Relaxed structures from a DFT study of interstitial N at the Si core of the basal 30° Shockley partial in SiC (P63mc)

They can include metastable forms and reference structures, such as a clean host or a free molecule. Learned potentials proposed many of the starting structures, and made any amorphous part.

The defect in the perfect supercell (C448NSi448, charge +3), relaxed in r2SCAN:
897
Lattice="18.6574 -20.1532 -1.5388 18.6574 20.1532 1.5388 0 0 12.3107" pbc="T T T"
Si 17.733 -17.583 0
C 17.76 -15.715 0
Si 15.977 -15.094 0
Si 21.323 -15.102 0
C 15.988 -13.217 0
C 21.322 -13.225 0
Si 14.209 -12.587 0
Si 19.546 -12.584 0
Si 24.879 -12.594 0
C 14.215 -10.697 0
C 19.547 -10.697 0
C 24.877 -10.703 0
Si 10.663 -10.08 -0.001
Si 15.992 -10.07 0
Si 21.324 -10.072 0
Si 26.655 -10.078 0
C 10.665 -8.191 -0.001
C 15.993 -8.186 0
C 21.324 -8.188 0
C 26.655 -8.191 0
Si 7.12 -7.573 -0.002
Si 12.443 -7.558 0
Si 17.771 -7.554 0
Si 23.101 -7.556 0
Si 28.43 -7.56 0
C 7.12 -5.674 -0.001
C 12.442 -5.664 0
C 17.771 -5.662 0
C 23.101 -5.664 0
C 28.432 -5.665 0
Si 5.356 -5.072 -0.009
Si 10.671 -5.043 -0.001
Si 15.995 -5.038 0
Si 21.324 -5.038 0
Si 26.652 -5.041 0
Si 31.979 -5.045 0
C 5.34 -3.174 0.01
C 10.666 -3.154 -0.001
C 15.994 -3.15 0
C 21.324 -3.151 0
C 26.654 -3.153 0
C 31.987 -3.152 0
Si 3.604 -2.56 -0.033
Si 8.899 -2.524 -0.002
Si 14.22 -2.52 0
Si 19.547 -2.52 0
Si 24.874 -2.521 0
Si 30.2 -2.522 0
C 3.588 -0.666 -0.017
C 8.891 -0.63 -0.002
C 14.217 -0.626 0
C 19.546 -0.626 0
C 24.875 -0.627 0
C 30.199 -0.626 -0.001
C 35.478 -0.627 -0.017
Si 10.674 -0.002 -0.001
Si 15.995 -0.002 0
Si 21.322 -0.003 0
Si 26.647 -0.003 0
C 15.1 -15.731 1.54
C 20.432 -15.737 1.536
Si 18.652 -15.094 1.542
C 13.324 -13.223 1.539
C 18.657 -13.219 1.539
C 23.987 -13.229 1.538
Si 16.877 -12.583 1.539
Si 22.213 -12.59 1.539
C 11.55 -10.701 1.539
C 16.881 -10.696 1.539
C 22.212 -10.701 1.539
Si 13.326 -10.073 1.539
Si 18.658 -10.07 1.539
Si 23.99 -10.075 1.539
C 8.002 -8.195 1.538
C 13.329 -8.187 1.538
C 18.659 -8.186 1.539
C 23.99 -8.19 1.539
C 29.32 -8.191 1.539
Si 9.781 -7.564 1.539
Si 15.106 -7.555 1.539
Si 20.436 -7.555 1.539
Si 25.766 -7.558 1.539
C 9.78 -5.668 1.539
C 15.106 -5.662 1.539
C 20.436 -5.663 1.539
C 25.766 -5.665 1.539
C 31.098 -5.665 1.539
Si 8.012 -5.052 1.538
Si 13.332 -5.039 1.539
Si 18.66 -5.037 1.539
Si 23.988 -5.04 1.539
Si 29.315 -5.043 1.539
C 8.005 -3.159 1.538
C 13.33 -3.151 1.539
C 18.659 -3.15 1.539
C 23.989 -3.152 1.538
C 29.32 -3.152 1.539
Si 6.248 -2.531 1.538
Si 11.558 -2.521 1.539
Si 16.883 -2.519 1.539
Si 22.211 -2.52 1.538
Si 27.537 -2.521 1.539
Si 32.86 -2.521 1.539
C 1.335 -1.037 1.538
C 6.234 -0.636 1.538
C 11.553 -0.627 1.538
C 16.881 -0.625 1.539
C 22.211 -0.626 1.538
C 27.538 -0.627 1.539
C 32.855 -0.624 1.539
C 0.374 -0.219 1.538
Si 2.931 0.047 1.538
Si 8.023 -0.001 1.538
Si 13.334 -0.002 1.539
Si 18.659 -0.003 1.539
Si 23.985 -0.003 1.538
Si 29.307 -0.001 1.539
Si 34.6 0.019 1.538
C 2.652 1.87 1.538
C 7.999 1.883 1.538
C 13.328 1.886 1.539
C 18.657 1.886 1.538
C 23.986 1.886 1.538
C 29.315 1.887 1.539
C 34.64 1.896 1.538
Si 4.464 2.535 1.538
Si 9.783 2.52 1.539
Si 15.107 2.517 1.538
Si 20.434 2.515 1.538
Si 25.76 2.516 1.538
Si 31.083 2.524 1.539
C 4.439 4.412 1.538
C 9.773 4.412 1.539
C 15.104 4.412 1.538
C 20.434 4.411 1.538
C 25.764 4.411 1.538
C 31.093 4.415 1.539
Si 8.001 5.039 1.538
Si 13.329 5.035 1.539
Si 18.657 5.031 1.538
Si 23.986 5.031 1.538
Si 29.312 5.039 1.539
C 7.996 6.923 1.539
C 13.327 6.924 1.538
C 18.658 6.923 1.538
C 23.989 6.922 1.538
C 29.318 6.926 1.538
Si 16.88 7.55 1.538
Si 22.212 7.546 1.538
Si 11.551 7.555 1.539
Si 27.54 7.553 1.538
C 11.55 9.45 1.539
C 16.881 9.449 1.538
C 22.214 9.446 1.537
C 27.544 9.449 1.538
Si 13.326 10.07 1.538
Si 18.658 10.06 1.538
Si 23.994 10.059 1.536
C 13.328 11.963 1.539
C 18.661 11.959 1.538
C 23.996 11.953 1.535
Si 15.101 12.586 1.538
Si 20.44 12.562 1.536
C 15.107 14.488 1.539
C 20.448 14.481 1.543
Si 18.653 15.054 1.528
C 18.687 16.971 1.539
Si 16.875 17.62 1.542
C 18.629 -18.182 1.57
Si 20.434 -17.615 1.557
Si 17.734 -17.572 3.121
C 17.758 -15.707 3.088
Si 15.975 -15.092 3.081
Si 21.326 -15.105 3.079
C 15.988 -13.215 3.078
C 21.322 -13.226 3.077
Si 14.209 -12.586 3.078
Si 19.547 -12.584 3.078
Si 24.879 -12.594 3.078
C 14.215 -10.697 3.077
C 19.547 -10.697 3.077
C 24.877 -10.703 3.077
Si 10.663 -10.08 3.078
Si 15.992 -10.07 3.078
Si 21.325 -10.072 3.078
Si 26.655 -10.078 3.077
C 10.665 -8.191 3.078
C 15.993 -8.186 3.078
C 21.324 -8.188 3.077
C 26.655 -8.191 3.077
Si 7.12 -7.573 3.079
Si 12.443 -7.558 3.078
Si 17.771 -7.553 3.077
Si 23.101 -7.556 3.078
Si 28.43 -7.56 3.078
C 7.12 -5.674 3.078
C 12.442 -5.664 3.078
C 17.771 -5.662 3.077
C 23.101 -5.664 3.077
C 28.432 -5.665 3.078
Si 5.356 -5.072 3.085
Si 10.671 -5.043 3.078
Si 15.995 -5.038 3.078
Si 21.324 -5.038 3.077
Si 26.652 -5.041 3.078
Si 31.979 -5.045 3.077
C 5.34 -3.174 3.067
C 10.666 -3.154 3.078
C 15.994 -3.15 3.078
C 21.324 -3.151 3.077
C 26.654 -3.153 3.078
C 31.987 -3.152 3.077
Si 3.604 -2.56 3.11
Si 8.899 -2.524 3.079
Si 14.22 -2.52 3.078
Si 19.547 -2.52 3.077
Si 24.874 -2.521 3.077
Si 30.2 -2.522 3.078
C 3.588 -0.666 3.094
C 8.891 -0.63 3.079
C 14.217 -0.626 3.078
C 19.546 -0.626 3.077
C 24.875 -0.627 3.077
C 30.199 -0.626 3.078
C 35.478 -0.627 3.094
Si 5.393 -0.001 3.09
Si 10.674 -0.002 3.078
Si 15.995 -0.002 3.078
Si 21.322 -0.003 3.077
Si 26.647 -0.003 3.078
Si 31.961 0.004 3.079
C 5.33 1.878 3.078
C 10.663 1.885 3.078
C 15.992 1.887 3.078
C 21.322 1.886 3.077
C 26.651 1.886 3.077
C 31.977 1.89 3.079
Si 7.122 2.522 3.079
Si 12.444 2.518 3.078
Si 17.77 2.516 3.077
Si 23.097 2.515 3.077
Si 28.422 2.519 3.078
Si 33.74 2.535 3.083
C 7.106 4.41 3.077
C 12.438 4.412 3.077
C 17.769 4.412 3.077
C 23.099 4.411 3.077
C 28.428 4.412 3.077
Si 5.336 5.043 3.08
Si 10.665 5.037 3.078
Si 15.993 5.033 3.077
Si 21.322 5.031 3.077
Si 26.649 5.034 3.077
Si 31.973 5.046 3.078
C 10.662 6.924 3.077
C 15.992 6.924 3.077
C 21.323 6.922 3.077
C 26.654 6.923 3.077
Si 19.546 7.547 3.077
Si 24.877 7.548 3.077
Si 8.887 7.557 3.078
Si 14.215 7.552 3.077
Si 30.203 7.559 3.078
C 8.885 9.45 3.077
C 14.215 9.449 3.077
C 19.548 9.447 3.077
C 24.879 9.446 3.077
Si 10.662 10.073 3.077
Si 15.99 10.065 3.077
Si 21.327 10.055 3.077
Si 26.658 10.066 3.077
C 15.992 11.959 3.077
C 21.331 11.955 3.077
Si 12.437 12.591 3.077
Si 17.765 12.571 3.077
Si 23.12 12.556 3.077
C 17.771 14.477 3.077
C 23.131 14.462 3.077
Si 21.373 14.984 3.077
Si 15.986 15.1 3.077
N 21.398 16.868 3.077
C 16 17.005 3.077
Si 19.633 17.309 3.077
Si 37.124 0.155 3.296
C 18.65 -18.256 4.621
Si 20.431 -17.622 4.622
C 15.097 -15.732 4.618
C 20.431 -15.737 4.615
Si 18.657 -15.092 4.624
C 13.324 -13.223 4.617
C 18.658 -13.216 4.618
C 23.988 -13.229 4.616
Si 16.878 -12.583 4.617
Si 22.214 -12.59 4.617
C 11.55 -10.701 4.617
C 16.881 -10.696 4.616
C 22.212 -10.701 4.616
Si 13.327 -10.074 4.617
Si 18.658 -10.069 4.616
Si 23.99 -10.075 4.616
C 8.001 -8.194 4.618
C 13.328 -8.187 4.617
C 18.659 -8.186 4.616
C 23.99 -8.19 4.616
C 29.32 -8.191 4.616
Si 9.78 -7.563 4.617
Si 15.106 -7.555 4.616
Si 20.436 -7.554 4.616
Si 25.766 -7.559 4.616
C 9.779 -5.667 4.617
C 15.106 -5.662 4.616
C 20.436 -5.662 4.616
C 25.767 -5.665 4.616
C 31.098 -5.665 4.616
Si 8.009 -5.05 4.619
Si 13.332 -5.039 4.617
Si 18.66 -5.037 4.616
Si 23.988 -5.04 4.616
Si 29.316 -5.043 4.616
C 8 -3.158 4.614
C 13.329 -3.151 4.617
C 18.659 -3.15 4.616
C 23.989 -3.152 4.616
C 29.32 -3.153 4.616
Si 6.236 -2.531 4.625
Si 11.558 -2.521 4.617
Si 16.883 -2.519 4.616
Si 22.211 -2.52 4.616
Si 27.537 -2.522 4.616
Si 32.866 -2.525 4.616
C 0.871 -0.613 4.606
C 6.231 -0.636 4.625
C 11.552 -0.627 4.617
C 16.881 -0.625 4.616
C 22.21 -0.626 4.616
C 27.538 -0.627 4.616
C 32.85 -0.627 4.622
Si 2.662 0.009 4.626
Si 8.018 -0.001 4.62
Si 13.333 -0.002 4.617
Si 18.659 -0.003 4.616
Si 23.985 -0.003 4.616
Si 29.306 -0.001 4.617
C 2.665 1.884 4.614
C 7.997 1.883 4.617
C 13.327 1.886 4.617
C 18.657 1.886 4.616
C 23.986 1.886 4.616
C 29.313 1.887 4.616
C 34.637 1.897 4.624
Si 4.45 2.524 4.621
Si 9.781 2.519 4.617
Si 15.107 2.517 4.616
Si 20.434 2.515 4.616
Si 25.76 2.516 4.616
Si 31.082 2.524 4.618
C 4.441 4.41 4.616
C 9.773 4.411 4.616
C 15.104 4.412 4.616
C 20.434 4.411 4.616
C 25.764 4.411 4.616
C 31.092 4.416 4.617
Si 8 5.039 4.617
Si 13.328 5.035 4.617
Si 18.657 5.031 4.616
Si 23.986 5.031 4.616
Si 29.312 5.039 4.616
C 7.996 6.924 4.616
C 13.327 6.924 4.616
C 18.658 6.923 4.616
C 23.988 6.922 4.616
C 29.318 6.926 4.616
Si 16.88 7.549 4.616
Si 22.212 7.546 4.617
Si 11.551 7.555 4.616
Si 27.54 7.553 4.617
C 11.55 9.45 4.616
C 16.881 9.449 4.616
C 22.214 9.446 4.617
C 27.544 9.449 4.617
Si 13.326 10.07 4.616
Si 18.658 10.06 4.617
Si 23.994 10.059 4.618
C 13.328 11.963 4.616
C 18.661 11.959 4.617
C 23.996 11.953 4.62
Si 15.101 12.586 4.617
Si 20.44 12.562 4.619
C 15.107 14.488 4.616
C 20.448 14.481 4.612
Si 18.653 15.054 4.626
C 18.687 16.971 4.615
Si 16.875 17.62 4.613
Si 34.593 0.012 4.656
C 21.323 16.996 6.137
Si 17.754 -17.615 6.155
C 17.765 -15.729 6.155
Si 15.983 -15.1 6.155
Si 21.326 -15.106 6.155
C 15.99 -13.22 6.155
C 21.322 -13.225 6.155
Si 14.211 -12.588 6.155
Si 19.548 -12.581 6.155
Si 24.879 -12.594 6.155
C 14.215 -10.698 6.155
C 19.548 -10.695 6.155
C 24.877 -10.703 6.155
Si 10.663 -10.079 6.155
Si 15.992 -10.07 6.155
Si 21.325 -10.071 6.155
Si 26.654 -10.078 6.155
C 10.664 -8.19 6.156
C 15.994 -8.186 6.155
C 21.325 -8.187 6.155
C 26.655 -8.191 6.155
Si 7.115 -7.567 6.156
Si 12.442 -7.557 6.155
Si 17.771 -7.553 6.155
Si 23.101 -7.556 6.155
Si 28.43 -7.56 6.155
C 7.112 -5.668 6.155
C 12.441 -5.663 6.155
C 17.771 -5.662 6.155
C 23.101 -5.664 6.155
C 28.432 -5.665 6.155
Si 5.342 -5.052 6.158
Si 10.669 -5.043 6.156
Si 15.995 -5.037 6.155
Si 21.324 -5.038 6.155
Si 26.652 -5.041 6.155
Si 31.981 -5.045 6.155
C 5.332 -3.157 6.153
C 10.664 -3.153 6.155
C 15.994 -3.15 6.155
C 21.324 -3.151 6.155
C 26.654 -3.153 6.155
C 31.988 -3.153 6.154
Si 3.567 -2.523 6.159
Si 8.894 -2.524 6.157
Si 14.22 -2.52 6.155
Si 19.547 -2.52 6.155
Si 24.874 -2.521 6.155
Si 30.201 -2.522 6.155
C 3.548 -0.629 6.15
C 8.888 -0.629 6.158
C 14.217 -0.626 6.155
C 19.546 -0.626 6.155
C 24.874 -0.627 6.155
C 30.198 -0.627 6.157
C 35.53 -0.622 6.159
Si 5.337 0.001 6.158
Si 10.671 -0.002 6.156
Si 15.996 -0.002 6.155
Si 21.322 -0.003 6.155
Si 26.646 -0.003 6.155
Si 31.96 0.003 6.163
Si 37.297 0.013 6.181
C 5.33 1.883 6.155
C 10.662 1.885 6.155
C 15.992 1.887 6.155
C 21.322 1.886 6.155
C 26.65 1.886 6.155
C 31.974 1.89 6.157
Si 7.115 2.521 6.156
Si 12.443 2.518 6.155
Si 17.77 2.516 6.155
Si 23.097 2.515 6.155
Si 28.421 2.519 6.155
Si 33.738 2.534 6.163
C 7.107 4.41 6.155
C 12.438 4.412 6.155
C 17.769 4.412 6.155
C 23.099 4.411 6.155
C 28.428 4.413 6.155
Si 5.335 5.042 6.156
Si 10.664 5.037 6.155
Si 15.993 5.033 6.155
Si 21.322 5.031 6.155
Si 26.649 5.034 6.155
Si 31.973 5.046 6.156
C 10.661 6.924 6.155
C 15.992 6.924 6.155
C 21.323 6.922 6.155
C 26.653 6.923 6.155
Si 19.546 7.548 6.155
Si 24.877 7.549 6.156
Si 8.887 7.557 6.155
Si 14.215 7.553 6.155
Si 30.203 7.559 6.155
C 8.885 9.45 6.155
C 14.216 9.45 6.155
C 19.548 9.447 6.156
C 24.879 9.446 6.157
Si 10.662 10.073 6.155
Si 15.991 10.066 6.155
Si 21.325 10.06 6.157
Si 26.657 10.068 6.156
C 15.993 11.961 6.155
C 21.327 11.958 6.157
Si 12.437 12.591 6.155
Si 17.767 12.575 6.16
Si 23.108 12.577 6.158
C 17.771 14.48 6.161
C 23.106 14.482 6.155
Si 15.988 15.102 6.156
Si 21.334 15.088 6.163
C 16.005 16.999 6.151
Si 19.547 17.629 6.162
C 18.65 -18.256 7.689
Si 20.431 -17.622 7.688
C 15.097 -15.732 7.692
C 20.431 -15.737 7.695
Si 18.657 -15.092 7.687
C 13.324 -13.223 7.694
C 18.658 -13.216 7.692
C 23.988 -13.229 7.694
Si 16.878 -12.583 7.693
Si 22.214 -12.59 7.693
C 11.551 -10.701 7.694
C 16.881 -10.696 7.694
C 22.212 -10.701 7.694
Si 13.327 -10.074 7.694
Si 18.658 -10.069 7.694
Si 23.99 -10.075 7.694
C 7.999 -8.193 7.694
C 13.329 -8.187 7.694
C 18.659 -8.186 7.694
C 23.99 -8.19 7.694
C 29.32 -8.191 7.694
Si 9.779 -7.562 7.694
Si 15.106 -7.554 7.694
Si 20.436 -7.554 7.694
Si 25.766 -7.559 7.694
C 9.776 -5.665 7.694
C 15.106 -5.662 7.694
C 20.436 -5.662 7.694
C 25.767 -5.665 7.694
C 31.098 -5.665 7.694
Si 8.005 -5.047 7.694
Si 13.332 -5.039 7.694
Si 18.66 -5.037 7.694
Si 23.988 -5.04 7.694
Si 29.316 -5.043 7.694
C 7.997 -3.155 7.694
C 13.329 -3.151 7.694
C 18.659 -3.15 7.694
C 23.989 -3.152 7.694
C 29.321 -3.153 7.694
Si 6.23 -2.525 7.694
Si 11.557 -2.521 7.694
Si 16.883 -2.519 7.694
Si 22.211 -2.52 7.694
Si 27.538 -2.522 7.694
Si 32.866 -2.522 7.694
C 0.889 -0.625 7.694
C 6.216 -0.63 7.694
C 11.553 -0.627 7.694
C 16.881 -0.625 7.694
C 22.21 -0.626 7.694
C 27.536 -0.627 7.694
C 32.865 -0.624 7.694
Si 2.667 0.005 7.694
Si 8.004 -0.001 7.694
Si 13.333 -0.002 7.694
Si 18.659 -0.003 7.694
Si 23.985 -0.003 7.694
Si 29.304 -0.001 7.694
Si 34.628 0.008 7.694
C 2.663 1.887 7.694
C 7.996 1.884 7.694
C 13.327 1.886 7.694
C 18.657 1.886 7.694
C 23.986 1.885 7.694
C 29.311 1.887 7.694
C 34.641 1.894 7.694
Si 4.446 2.524 7.694
Si 9.779 2.519 7.694
Si 15.106 2.517 7.694
Si 20.434 2.515 7.694
Si 25.76 2.516 7.694
Si 31.079 2.525 7.694
C 4.441 4.412 7.694
C 9.773 4.411 7.694
C 15.103 4.412 7.694
C 20.434 4.411 7.694
C 25.764 4.411 7.694
C 31.09 4.416 7.694
Si 8 5.039 7.694
Si 13.328 5.035 7.694
Si 18.657 5.032 7.694
Si 23.986 5.032 7.694
Si 29.311 5.039 7.694
C 7.996 6.924 7.694
C 13.327 6.924 7.694
C 18.657 6.923 7.694
C 23.988 6.922 7.694
C 29.317 6.926 7.694
Si 22.212 7.548 7.694
Si 11.551 7.555 7.694
Si 16.881 7.551 7.694
Si 27.54 7.554 7.694
C 16.882 9.449 7.694
C 22.213 9.447 7.694
C 27.544 9.449 7.694
C 11.55 9.45 7.694
Si 13.326 10.071 7.694
Si 18.658 10.063 7.695
Si 23.992 10.064 7.695
C 13.328 11.963 7.694
C 18.66 11.96 7.695
C 23.992 11.959 7.695
Si 15.102 12.588 7.695
Si 20.436 12.58 7.696
C 15.107 14.488 7.694
C 20.438 14.486 7.693
Si 18.66 15.103 7.697
C 18.662 17.004 7.69
Si 16.876 17.631 7.697
Si 17.734 -17.572 9.188
C 17.758 -15.707 9.222
Si 15.975 -15.092 9.229
Si 21.326 -15.105 9.23
C 15.988 -13.215 9.232
C 21.322 -13.226 9.233
Si 14.209 -12.586 9.232
Si 19.547 -12.584 9.232
Si 24.879 -12.594 9.232
C 14.215 -10.697 9.233
C 19.547 -10.697 9.233
C 24.877 -10.703 9.233
Si 10.663 -10.079 9.232
Si 15.992 -10.07 9.232
Si 21.325 -10.072 9.233
Si 26.655 -10.078 9.233
C 10.664 -8.19 9.232
C 15.993 -8.186 9.233
C 21.324 -8.188 9.233
C 26.655 -8.191 9.233
Si 7.115 -7.567 9.232
Si 12.443 -7.558 9.232
Si 17.771 -7.553 9.233
Si 23.101 -7.556 9.233
Si 28.43 -7.56 9.233
C 7.112 -5.668 9.233
C 12.441 -5.663 9.232
C 17.771 -5.662 9.233
C 23.101 -5.664 9.233
C 28.432 -5.665 9.233
Si 5.342 -5.052 9.229
Si 10.669 -5.043 9.232
Si 15.996 -5.038 9.233
Si 21.324 -5.038 9.233
Si 26.652 -5.041 9.233
Si 31.981 -5.045 9.232
C 5.332 -3.157 9.234
C 10.664 -3.153 9.233
C 15.994 -3.15 9.233
C 21.324 -3.151 9.233
C 26.654 -3.153 9.233
C 31.988 -3.153 9.233
Si 3.567 -2.523 9.228
Si 8.894 -2.524 9.231
Si 14.22 -2.52 9.233
Si 19.547 -2.52 9.233
Si 24.874 -2.521 9.233
Si 30.201 -2.522 9.233
C 3.548 -0.629 9.237
C 8.888 -0.629 9.23
C 14.217 -0.626 9.233
C 19.546 -0.626 9.233
C 24.874 -0.627 9.233
C 30.198 -0.627 9.231
C 35.53 -0.622 9.229
Si 5.337 0.001 9.229
Si 10.671 -0.002 9.231
Si 15.996 -0.002 9.233
Si 21.322 -0.003 9.233
Si 26.646 -0.003 9.233
Si 31.96 0.003 9.225
Si 37.297 0.013 9.207
C 5.33 1.883 9.233
C 10.662 1.885 9.232
C 15.992 1.887 9.233
C 21.322 1.886 9.233
C 26.65 1.886 9.233
C 31.974 1.89 9.231
Si 7.115 2.521 9.232
Si 12.443 2.518 9.232
Si 17.77 2.516 9.233
Si 23.097 2.515 9.233
Si 28.421 2.519 9.233
Si 33.738 2.534 9.225
C 7.107 4.41 9.233
C 12.438 4.412 9.233
C 17.769 4.412 9.233
C 23.099 4.411 9.233
C 28.427 4.413 9.233
Si 5.335 5.042 9.232
Si 10.664 5.037 9.232
Si 15.993 5.033 9.233
Si 21.322 5.031 9.233
Si 26.649 5.035 9.233
Si 31.973 5.046 9.232
C 10.661 6.924 9.233
C 15.992 6.924 9.233
C 21.323 6.923 9.233
C 26.653 6.924 9.233
Si 19.546 7.548 9.233
Si 8.887 7.557 9.233
Si 14.216 7.553 9.233
Si 24.876 7.55 9.233
Si 30.203 7.559 9.232
C 8.885 9.45 9.233
C 19.548 9.448 9.233
C 24.879 9.448 9.233
C 14.216 9.45 9.233
Si 10.662 10.073 9.233
Si 15.992 10.068 9.233
Si 21.325 10.064 9.233
Si 26.657 10.069 9.233
C 15.994 11.963 9.233
C 21.326 11.96 9.233
Si 12.437 12.591 9.233
Si 17.768 12.585 9.233
Si 23.105 12.583 9.232
C 17.773 14.49 9.233
C 23.103 14.485 9.232
Si 15.99 15.107 9.233
Si 21.331 15.101 9.232
C 15.995 17.002 9.233
C 21.323 16.999 9.232
Si 19.548 17.629 9.233
C 18.629 -18.182 10.74
Si 34.593 0.012 10.732
Si 20.434 -17.615 10.753
C 15.1 -15.731 10.77
C 20.432 -15.737 10.774
Si 18.652 -15.094 10.769
C 13.324 -13.223 10.772
C 18.657 -13.219 10.771
C 23.987 -13.229 10.772
Si 16.877 -12.583 10.771
Si 22.213 -12.59 10.771
C 11.55 -10.701 10.771
C 16.881 -10.696 10.772
C 22.212 -10.701 10.772
Si 13.326 -10.073 10.771
Si 18.658 -10.07 10.771
Si 23.99 -10.075 10.772
C 8.001 -8.194 10.77
C 13.329 -8.187 10.771
C 18.659 -8.186 10.772
C 23.99 -8.19 10.772
C 29.32 -8.191 10.772
Si 9.78 -7.563 10.771
Si 15.106 -7.555 10.771
Si 20.436 -7.555 10.772
Si 25.766 -7.558 10.772
C 9.779 -5.667 10.771
C 15.106 -5.662 10.771
C 20.436 -5.663 10.772
C 25.766 -5.665 10.772
C 31.098 -5.665 10.772
Si 8.009 -5.05 10.769
Si 13.332 -5.039 10.771
Si 18.66 -5.037 10.772
Si 23.988 -5.04 10.772
Si 29.316 -5.043 10.772
C 8 -3.158 10.773
C 13.329 -3.151 10.771
C 18.659 -3.15 10.772
C 23.989 -3.152 10.772
C 29.32 -3.153 10.772
Si 6.236 -2.53 10.763
Si 11.558 -2.521 10.771
Si 16.883 -2.519 10.771
Si 22.211 -2.52 10.771
Si 27.537 -2.522 10.771
Si 32.866 -2.525 10.772
C 0.871 -0.613 10.781
C 6.231 -0.636 10.762
C 11.553 -0.627 10.771
C 16.881 -0.625 10.772
C 22.21 -0.626 10.772
C 27.538 -0.627 10.771
C 32.85 -0.627 10.766
Si 2.662 0.009 10.761
Si 8.018 -0.001 10.767
Si 13.333 -0.002 10.771
Si 18.659 -0.003 10.772
Si 23.985 -0.003 10.772
Si 29.306 -0.001 10.771
C 2.665 1.884 10.773
C 7.997 1.883 10.771
C 13.327 1.886 10.771
C 18.657 1.886 10.771
C 23.986 1.886 10.772
C 29.313 1.887 10.771
C 34.637 1.897 10.764
Si 4.45 2.524 10.767
Si 9.781 2.519 10.771
Si 15.107 2.517 10.771
Si 20.434 2.515 10.771
Si 25.76 2.516 10.772
Si 31.082 2.524 10.77
C 4.441 4.41 10.772
C 9.773 4.411 10.772
C 15.103 4.412 10.771
C 20.434 4.411 10.771
C 25.764 4.411 10.772
C 31.092 4.416 10.771
Si 8 5.039 10.77
Si 13.329 5.035 10.771
Si 18.657 5.032 10.771
Si 23.986 5.032 10.771
Si 29.312 5.039 10.771
C 7.996 6.924 10.772
C 13.327 6.924 10.771
C 18.657 6.923 10.771
C 23.988 6.922 10.771
C 29.318 6.926 10.771
Si 22.212 7.548 10.771
Si 11.551 7.555 10.771
Si 16.881 7.551 10.771
Si 27.54 7.554 10.771
C 16.882 9.449 10.771
C 22.213 9.447 10.771
C 27.544 9.449 10.771
C 11.55 9.45 10.772
Si 13.326 10.071 10.771
Si 18.658 10.063 10.77
Si 23.992 10.064 10.771
C 13.328 11.963 10.772
C 18.66 11.96 10.77
C 23.992 11.959 10.77
Si 15.102 12.588 10.771
Si 20.436 12.58 10.769
C 15.107 14.488 10.771
C 20.438 14.486 10.772
Si 18.66 15.103 10.768
C 18.662 17.004 10.775
Si 16.876 17.631 10.769
Si 37.124 0.155 12.092
Si 5.393 -0.001 12.297
Si 31.961 0.004 12.308
C 5.33 1.878 12.31
C 10.663 1.885 12.31
C 15.992 1.887 12.31
C 21.322 1.886 12.31
C 26.651 1.886 12.31
C 31.977 1.89 12.309
Si 7.122 2.522 12.309
Si 12.444 2.518 12.31
Si 17.77 2.516 12.31
Si 23.097 2.515 12.31
Si 28.422 2.519 12.31
Si 33.74 2.535 12.305
C 7.106 4.41 12.31
C 12.438 4.412 12.31
C 17.769 4.412 12.31
C 23.099 4.411 12.31
C 28.428 4.412 12.31
Si 5.336 5.043 12.307
Si 10.665 5.037 12.31
Si 15.993 5.033 12.31
Si 21.322 5.031 12.31
Si 26.649 5.034 12.31
Si 31.973 5.046 12.31
C 10.662 6.924 12.31
C 15.992 6.924 12.31
C 21.323 6.922 12.31
C 26.653 6.923 12.31
Si 19.546 7.548 12.31
Si 24.877 7.549 12.309
Si 8.887 7.557 12.31
Si 14.215 7.553 12.31
Si 30.203 7.559 12.31
C 8.885 9.45 12.31
C 14.216 9.45 12.31
C 19.548 9.447 12.31
C 24.88 9.446 12.309
Si 10.662 10.073 12.31
Si 15.991 10.066 12.31
Si 21.325 10.06 12.309
Si 26.658 10.067 12.309
C 15.993 11.961 12.31
C 21.327 11.958 12.308
Si 12.437 12.591 12.31
Si 17.767 12.575 12.306
Si 23.108 12.577 12.307
C 17.771 14.48 12.304
C 23.106 14.482 12.31
Si 15.988 15.102 12.309
Si 21.334 15.088 12.302
C 16.005 16.999 12.314
C 21.323 16.996 12.328
Si 19.547 17.629 12.304
